At the r2SCAN level, a neutral vacant O site (next to 1 Ge and 2 Hf) in hafnium germanate (HfGeO$_4$) (space group Cmmm) (24-atom supercell, elemental reference states) shows a defect formation energy of 5.65 eV.